We ran RPBE ΔSCF on r2SCAN+rVV10 geometries on a Cl atom (in Cl3Hf; bonded to Hf, and to Rh of the surface; one of 2 alike) of the adsorbed product of the step HfCl4 → HfCl3* + Cl* on adsorbate-free Rh(111) (adsorption density 1.01 nm⁻²) (remark: not checked against measurements; the product may have lower forms) and found that its ΔEB(Cl 2p3/2) relative to Hf-bonded Cl in HfCl₄ gas with the surface's pre-adsorption work function added is -2.28 eV.
We ran ωB97M-V//PBE0-D3(BJ) on the gas-phase reaction SiH3Cl + H2O → SiH2Cl(OH) + H2 (remark: not checked against measurements; the barrier from the reactants' complex may be much higher) and found that its single-step enthalpy of the transition state relative to separated reactants at 298 K is 127.3 kJ mol⁻¹, its one-step Gibbs free energy barrier at 298 K and 1 bar relative to the separated reactants is 168 kJ mol⁻¹, its one-step Gibbs free energy barrier at 500 K and 1 bar relative to the separated reactants is 196 kJ mol⁻¹ and its one-step Gibbs free energy barrier at 700 K and 1 bar relative to the separated reactants is 224 kJ mol⁻¹.
We ran ωB97M-V//r2SCAN+rVV10 on the reaction Hf(MeCp)2Me2 → Hf(MeCp)2Me* + Me* (Hf(MeCp)2Me2 = dimethylbis(methylcyclopentadienyl)hafnium) on amorphous HfO2 with 6.7 OH per nm² (1.19 nm² cell) (remark: r2SCAN+rVV10 missed its lab check on barriers; a lower path may exist; one patch of a glass that a learned potential made; other bonds change too) and found that its ETS − E(separated reactants) is 0.00 eV.
We ran HSE06 on r2SCAN geometries on an O atom (neighbours Zn at 1.96 Å (which has 4 O), Zn at 2.03 Å (4 O), In at 2.05 Å (5 O), In at 2.42 Å (3 O); 3.21 Å from the defect) at an O vacancy holding one H (charge -1; as H on metal; the missing O was bonded to 1 In and 3 Zn; nearest metals Zn at 1.8 Å, Zn at 2.1 Å, In at 2.2 Å, Zn at 2.4 Å and Zn at 3.3 Å) in amorphous In-Zn oxide (In:Zn = 1:1) (remark: such values missed their lab check; a learned potential made the glass; it may ionize in a larger cell; metals trap two of the electrons, and in HSE06 such forms are almost never as stable as charge +1; the sign means little, as η is near 1) and found that its C_Q(¹⁷O) is -2.76 MHz and its asymmetry parameter η of the electric field gradient tensor is 0.89.
When gaseous SeHBr (name: bromohydridoselenium) is calculated with ωB97X-D3(BJ), the internuclear separation R(Se–H) is 1.465 Å, the internuclear separation R(Se–Br) is 2.303 Å and the Br–Se–H interatomic angle is 94 °.
We ran ωB97M-V/SMD//B3LYP-D4 on the fourth transition state in the aqueous cleavage of the Si-O bond of Si(OSiH3)F2-OSiH3 (a cluster model of SiO2) by water (helped by NH4⁺) (3 further explicit waters, etchant at 1 mol/L, associative path; at this point: Si-O breaks) and found that its Si(central)–O(leaving) Wiberg index is 0.20, its IAO atomic charge at the Si centre is 2.01 e and its IAO charge on the leaving O is -0.88 e.
When H₂SO₄-mediated Si–O bond hydrolysis in Si(OH)F₂–OSiH₃ (SiO₂ cluster model) in water (microsolvated by 3 additional H2O, c(preassociated etchant) = 1 mol/L, associative path) is calculated with ωB97M-V/C-PCM//B3LYP-D4 (remark: this method missed its lab check), the Gibbs energy change ΔG for forming the prereaction complex from the separated reactants at 25 °C is 11.1 kJ mol⁻¹, the G(TS1) − G(separated reactants) for Si–O formation at 25 °C is 52.2 kJ mol⁻¹, the relative Gibbs energy of intermediate 1 (adduct, 25 °C, separated reactants = 0) is 36.1 kJ mol⁻¹, the ΔG‡ of TS2 (2 H transfers) measured from the separated reactants at 25 °C is 49.6 kJ mol⁻¹, the Gibbs free energy of the second intermediate (adduct) relative to the separated reactants at 25 °C is 44.4 kJ mol⁻¹ and the free energy at 25 °C of the third activated complex (cleavage of the Si-O bond) with the separated reactants taken as zero is 46.4 kJ mol⁻¹.
We ran DFT-r2SCAN on an O atom (bonded to 2 In and 1 Ga; 3.81 Å from the defect) at an O vacancy holding one H (charge +1; as H on metal; the missing O was bonded to 1 In, 1 Ga and 1 Zn; nearest metals Ga at 1.5 Å, Zn at 2.4 Å, In at 3.3 Å, Zn at 3.4 Å and Zn at 3.4 Å) in low-density amorphous InGaZnO₄ (5.24 g/cm³) (remark: not checked against measurements; a learned potential made the glass; without the cell's charged background, about 0.2 eV higher per unit of positive charge; with the core hole its sign may differ) and found that its initial-state O 1s binding energy relative to the average for oxygen in the defect-free film is -0.25 eV and its initial-state O 1s core-level shift (CLS) from the same atom's binding energy in the pristine structure is -0.20 eV.
We ran r2SCAN+rVV10 on (Y, Ta) co-doped monoclinic HfO₂ (P21/c) with 6.25% Y and 6.25% Ta on the cation sites (epitaxially strained to the (001) plane of the polar phase at 0% biaxial strain, in its own lowest-energy orientation, single Hf₂₈Y₂Ta₂O₆₄ SQS) and found that its Born effective charge Z* of Y (average) is 3.96 e, its Born effective charge Z* of Hf (average) is 5.15 e, its Born effective charge Z* of Ta (average) is 6.19 e and its Born effective charge Z* of O (average) is -2.57 e.
When perovskite CaTiO3 with 1 Ti for Ca and 1 Ca vacancy in 8 formula units (lowest arrangement found, stress-free, space group Pmm2, pseudocubic axes a ≤ b ≤ c) is calculated with PBEsol on r2SCAN+rVV10 geometries (remark: this method missed its lab check), the aa component of the electronic dielectric tensor is 6.28, the relative permittivity at optical frequencies for E ∥ b is 6.25 and the clamped-ion dielectric constant in the c direction is 5.55.
When substitutional scandium on the silicon site (ScSi) in 4H-carborundum (4H, Si(k) site, q = -1, defect concentration 1×10²⁰ cm⁻³, free-carrier scattering neglected) is calculated with r2SCAN + T-matrix and Boltzmann transport (remark: this method missed its lab check on dopants that give free carriers), the average phonon-defect scattering rate at 2 THz due to the mass difference only is 0.027 ns⁻¹, the average phonon-defect scattering rate at 3 THz due to the mass difference only is 0.15 ns⁻¹, the average phonon-defect scattering rate at 4 THz due to the mass difference only is 0.56 ns⁻¹, the average phonon-defect scattering rate at 6 THz due to the mass difference only is 4.9 ns⁻¹, the average phonon-defect scattering rate at 8 THz due to the mass difference only is 40 ns⁻¹ and the average phonon-defect scattering rate at 12 THz due to the mass difference only is 29 ns⁻¹.
When iPrOH adsorbed on bare α-quartz SiO2(0001), closed by siloxane bridges (undissociated, 0.70 molecules/nm²) is calculated with RPBE-D3//r2SCAN+rVV10 (remark: not checked against measurements), the energy of adsorption, negative when adsorption is favorable is -0.34 eV.
We ran r2SCAN-D4//ωB97X-D3(BJ) on the gas-phase reaction Ni(dmap)2 + H → Ni(CH₃N(CH₃)CH₂CH(CH₂)O)(dmap) + H₂ (dmap: 1-dimethylamino-2-propoxide) (remark: the same calculation in ωB97M-V missed its lab check on activation energies; spin-contaminated) and found that its ΔH‡ (298 K, doublet path, vs. separated reactants) is 6.6 kJ mol⁻¹.
When O interstitial in amorphous In-Ga-Zn-O (In:Ga:Zn = 3:2:1) (at a site where it rests at charge 0 as a peroxide ion, with O bonded to Ga at 1.94 Å, Ga at 2.00 Å, and O bonded to Zn at 1.97 Å, Zn at 2.35 Å) is calculated with DFT-HSE06 (remark: a learned potential made the glass; not checked against measurements, and a related check on crystals missed; the RPA puts such levels lower in energy; one site in one model), the (0/2-) CTL below the CBM is 0.86 eV.
When dissociation of adsorbed CH₃C(CH₂)CH₂ into CH₃C(CH)CH₂* and H* on Al-terminated Al₃Ta(110) is calculated with harmonic transition-state theory on rev-vdW-DF2 (remark: this method missed its lab check on barriers), the log10 k_fwd (s⁻¹) at 200 °C is -0.2, the log10 k_fwd (s⁻¹) at 300 °C is 2.1 and the log10 k_fwd (s⁻¹) at 400 °C is 3.8.
When a hydrogen–hydrogen defect pair (Hᵢ–Hᵢ) in zincblende boron monoarsenide (charge 0, C3v symmetry, local vibrational mode: the highest of 6, mainly a stretch of B-H) is calculated with PBEsol at r2SCAN's lattice (remark: the cell may be too small), the ω_harm (64-site cell, 1 k-point) is 2453 cm-1.
When the fifth intermediate in the aqueous cleavage of the Si-N bond of Si(NH2)3-N(CH3)SiH3 (a cluster model of SiCN) by HF with H3O⁺ (3 further explicit waters, etchant at 1 mol/L, its parts already together, associative path; at this point: adduct) is calculated with ωB97M-V/SMD//B3LYP-D4, the Si(central)–N(leaving) Wiberg index is 0.42, the IAO atomic charge at the Si centre is 1.76 e and the IAO charge on the leaving N is -0.76 e.
When intralayer interstitial H in free-standing monolayer ZrS₂ (1T phase) is calculated with dielectric-dependent range-separated hybrid r2SCAN (remark: the same atoms are lower as another defect; such values missed their lab check), the (+/-) CTL above the VBM is 1.71 eV, the (+/-) CTL below the CBM is 1.15 eV and the absolute (+1/-1) transition level (vacuum level = 0) is -5.80 eV.
When an interstitial molybdenum atom (Moᵢ) in Si (elemental silicon) (electrically neutral) is calculated with DFT-PBEsol (remark: from a small supercell, whose images affect the defect strongly), the Mo-Si bond length (4 nearest Si atoms) is 2.45 Å, the k_stretch(Mo–Si) for the 4 nearest Si atoms is 5.8 eV/Å², the Mo–Si distance (5th to 10th nearest Si atoms) is 2.73 Å and the bond-stretching force constant k between Mo and its 5th through 10th closest Si atoms is 2.7 eV/Å².
We ran optB88-vdW on rev-vdW-DF2 geometries on an ordered monolayer of the amine C4H11N (R-NH2 → RNH2*, R = butyl) on Al₂O₃(0001) (α phase, clean surface) (remark: this kind of calculation missed its lab check) and found that its surface density that minimises the energy per adsorbed molecule (2.56, 3.41 and 5.11 compared) is 2.56 molecules/nm².
We ran RPBE on r2SCAN geometries on lead on the copper sublattice at the γus configuration for (110) slip by 1/2[1-10] in Cu (copper) in Fm-3m (remark: not checked against measurements) and found that its ΔE_seg (site adjacent to the fault plane, nearest position, negative = segregation favored) is -0.321 eV.
When the Σ7(321)[-111] symmetric tilt GB of CsCl-type NiAl with Cl replacing Al (solute concentration per unit boundary area: 1.09 nm⁻²) is calculated with PBEsol + Landauer transport (remark: the same calculation in r2SCAN missed its lab check on pure metals' clean boundaries; may not be converged), the increase in resistance-area product over the clean boundary is 0.135 fΩ m², the Sharvin-corrected specific resistance is 0.845 fΩ m², the ⟨R⟩, average electron reflection probability is 47.0 % and the G/A (Landauer) is 0.5560 ×10¹⁵ S/m².
When the mean line of the regular N atoms inside the Al0.25Ga0.75N in a stack of SiO2 on the polar faces of Al0.25Ga0.75N is calculated with PBEsol ΔSCF on HSE06 geometries (remark: one small model of the interface), the EB(N 1s) vs. Al₀.₂₅Ga₀.₇₅N VBM, calibrated on one measured line is 395.95 eV.
When the aqueous cleavage of the Si-O bond of Si(CH2NH2)(OH)2-OSiH3 (a cluster model of a low-k film or a silane's monolayer) by HF with H3O⁺ (microsolvated by 3 additional H2O, c(preassociated etchant) = 1 mol/L, associative path) is calculated with r2SCAN-D4/SMD//B3LYP-D4 (remark: this method missed its lab check), the effective activation Gibbs energy at 25 °C (maximum rise above the lowest preceding minimum, reactants included) is 25.3 kJ mol⁻¹ and the per-bond log10 TST rate (rate in s⁻¹) for 1 M preassociated etchant at T = 25 °C is 8.4.
We ran LAK on r2SCAN geometries on a Zn atom (bonded to 4 O and 1 H; to 4 O without the defect; 1.99 Å from the defect) at interstitial H (charge -1; as H on metal; nearest metals Ga at 1.7 Å, Zn at 2.0 Å, Zn at 2.4 Å, Zn at 2.8 Å and Zn at 3.2 Å) in amorphous mixed oxide of indium, gallium and zinc in the atomic proportions 2:1:3 (remark: such values missed their lab check; a learned potential made the glass; usually not the lowest form at this charge) and found that its ⁶⁷Zn NMR quadrupolar coupling parameter C_Q is 19.1 MHz.
We ran r2SCAN+rVV10//rev-vdW-DF2 on the β-Mo₂N(001) surface reaction MoNF₃(ad) + H(ad) → MoNF₂(ad) + HF(ad) (Mo/N termination) (remark: this method puts whole depositions too far uphill) and found that its reaction energy E_rxn, non-interacting separate adsorbates is 2.11 eV.
We ran TASK on r2SCAN geometries on the Fd-3m silicon host with antimony impurities at 3.12% occupancy of the Si site (1.5×10²¹ cm⁻³) (periodic dopants in the neutral charge state, lattice vectors of the r2SCAN-relaxed undoped host, spin-orbit effects omitted) (remark: not checked against measurements) and found that its impurity potential seen by electrons 0.13 eV from EC at a crystal momentum transfer of 1.15 Å⁻¹ (rms matrix element × V_cell) is 43 eV Å³.
We ran DFT-r2SCAN on a freestanding 1.8 nm (111) film of RhAl (rhodium aluminide) in Pm-3m (21 atomic layers thick, Al-terminated top and bottom, current in the [1-21] direction at 300 K) (remark: not checked against measurements) and found that its ballistic conductance per unit width is 10.4 G₀/nm, its area-normalized ballistic conductance is 0.447 ×10¹⁵ S/m², its specific ballistic conductance (G/A) divided by its bulk value is 1.05 and its conductivity relative to bulk at the same constant relaxation time is 0.798.
When the aqueous cleavage of the Si-Ge bond of Si(OSiH3)2(GeH3)-GeH3 (a cluster model of SiGe under its native oxide) by HF (with 3 extra explicit water molecules and 1 M etchant, via an associative route) is calculated with LC-ωPBE-D3(BJ)/SMD//B3LYP-D4 (remark: this method missed its lab check; in ωB97M-V/SMD it lies below a neighboring minimum, so is no barrier from that side), the Gibbs free energy of TS3 (H transfer) relative to the separated reactants at 25 °C is 42.9 kJ mol⁻¹.
When the gas-phase reaction SiF3(NEt2) → SiF3 + NEt2 is calculated with PBE0-D3(BJ), the r(Si-N), leaving ligand, reactant geometry is 1.671 Å, the Σ(Wiberg-Mayer bond orders) to the leaving ligand is 0.90, the relaxed bond stiffness (inverse compliance) of the bond being cleaved is 528 N/m, the q_Bader(leaving ligand) in the reactant is -0.73 e and the unrelaxed electronic dissociation energy is 451 kJ mol⁻¹.
When the reaction Si-F + H2O → Si-OH + HF of one molecule with one Si-F bond in fluorinated silicate glass (SiOF) containing 7 at.% F (Si₃₆F₈O₆₈ cell) (single site chosen for low product energy, bond length: 1.58 Å, attacked Si coordination: 1 F + 3 O, leaving F coordination: 1 Si) is calculated with PBE0-D3(BJ) on r2SCAN+rVV10 geometries (remark: the glass is a bond-switching model), the computed Γ-point band gap of the cell before the molecule is introduced is 8.47 eV, the computed Eg (supercell, Γ, pre-reaction complex) is 7.60 eV, the computed electronic gap of the cell at k = 0 in the transition state (TS) is 8.38 eV and the computed Eg(Γ) of the product cell is 8.31 eV.
We ran LAK on r2SCAN geometries on an In atom (with a share of the trapped electrons; neighbours O at 2.12, 2.16, 2.25, 2.25 and 2.26 Å; nearest metal In at 2.82 Å; 2.38 Å from the defect) at an O vacancy holding one H (charge -1; as H on metal; the missing O was bonded to 3 In and 1 Zn; nearest metals Zn at 1.7 Å, In at 2.1 Å, In at 2.4 Å, In at 2.5 Å and In at 3.5 Å) in amorphous mixed oxide of indium, gallium and zinc in the atomic proportions 3:1:2 (remark: such values missed their lab check, which had only other elements; a learned potential made the glass; it may ionize in a larger cell; metals trap two of the electrons, and in HSE06 such forms are almost never as stable as charge +1) and found that its C_Q (e²qQ/h) of ¹¹⁵In is 178 MHz and its asymmetry parameter η of the electric field gradient tensor is 0.83.